Simulation summary

crystal	symmetry	functional	energy of formation [eV per atom]	experiment
AcAgO2	R-3m	r²SCAN+rVV10	-2.32	-
Mg2Rh4TlSn	I41/amd	DFT-r2SCAN	-0.51	-
BeB2CN4	Cm	r²SCAN+rVV10	-0.94	-
LiCaBS<sub>3</sub>	P-62c	r²SCAN+rVV10	-1.34	-
ThIrSi	P4/nmm	DFT-r2SCAN	-0.95	-
Pd<sub>3</sub>Bi<sub>5</sub>Sb	P31m	DFT-r2SCAN	-0.19	-
RbScSn<sub>2</sub>O<sub>6</sub>	C2/m	r²SCAN+rVV10	-2.42	-
NaCa<sub>2</sub>Cu<sub>3</sub>Sb<sub>3</sub>	Pnma	DFT-r2SCAN	-0.60	-
Si<sub>2</sub>CN<sub>2</sub>H<sub>2</sub>	Cmc2<sub>1</sub>	r²SCAN+D4	-0.77	-
PdAu	I4<sub>1</sub>/amd	DFT-r2SCAN	-0.11	-
BiCuTe<sub>2</sub>	P3m1	DFT-r2SCAN	-0.16	BiCuTe2 (phase not stated): formation enthalpy -61.3 kJ/mol (298 K, EMF)
Ba<sub>4</sub>SbTe<sub>2</sub>F<sub>7</sub>	R3m	HSE06+D3	-3.23	-
GePSe	C2	r²SCAN+rVV10	-0.16	-
lithium metatitanate	Imm2	DFT-r2SCAN	-2.85	Li2TiO3 (C2/c): formation enthalpy -1670.7 kJ/mol, or -2.8859 eV/atom (298.15 K)
CsZnCl3	Amm2	DFT-r2SCAN	-1.78	-
Co<sub>2</sub>UO<sub>6</sub>	P-31m	DFT-r2SCAN	-2.15	-
NaMg2Se2Cl	Cmc21	DFT-r2SCAN	-1.58	-
YRhP	Pnma	BEEF-vdW	-1.24	-
ScHfN<sub>2</sub>	P4/mmm	DFT-r2SCAN	-2.11	-
Ca<sub>2</sub>AcCu<sub>3</sub>O<sub>6</sub>	C2/m	r²SCAN+rVV10	-2.16	-
Mg8H15F	Cm	DFT-HSE06	-0.39	-
Pb<sub>3</sub>TiO<sub>6</sub>	Cm	DFT-r2SCAN	-1.78	-
Th2CN	P4/mmm	DFT-r2SCAN	-1.09	-
CaRh2P2	I4/mmm	DFT-PBEsol	-1.05	-